First-principles data

| Formula | Symmetry | Theory | Volume [Å³/atom] |
|---|---|---|---|
| Ti3W2Pt2C4 | R-3m, rhombohedral | r2SCAN meta-GGA | 12 |
| Na5Ir8B8 | I4/mmm, tetragonal | r²SCAN+rVV10 | 16 |
| ordered SbTe0.5Se1.5 | P1, triclinic | r²SCAN+rVV10 | 32 |
| CaYGaGeO6 | Pc, monoclinic | r²SCAN+rVV10 | 11 |
| PdZr8P4Se8 | R3m, rhombohedral | r2SCAN meta-GGA | 22 |
| SrZn3Te4 | I-42m, tetragonal | r2SCAN meta-GGA | 33 |
| Bi5Ir3Mo12O48 | P1, triclinic | r2SCAN meta-GGA | 19 |
| Ru2TiSi | Fm-3m | r²SCAN+rVV10 | 13 |